Q: What does r²SCAN give for Zr-site Pd (Pd_Zr) in monoclinic ZrO2 (P21/c) (in the q = 0 charge state) (remark: such values missed their lab check, which had only other elements)?
A: The initial-state Zr 3d BE shift vs. pristine bulk (one atom, 3.8 Å from defect center) is -0.21 eV.

Task: estimate the r²SCAN result for interstitial O in HfZrO4 (Pc) (polar orthorhombic phase, Hf and Zr in alternate (001) planes, charge -2) (remark: such values missed their lab check, which had only other elements).
Answer: initial-state Zr 3d core-level binding-energy shift relative to the perfect crystal, averaged over 2 atoms 2.1 Å from the defect center -0.23 eV, initial-state Zr 3d BE shift vs. pristine bulk (one atom, 2.9 Å from defect center) -0.20 eV, initial-state Zr 3d BE shift vs. pristine bulk (one atom, 3.2 Å from defect center) -0.18 eV and initial-state Zr 3d BE shift vs. pristine bulk (one atom, 5.1 Å from defect center) -0.44 eV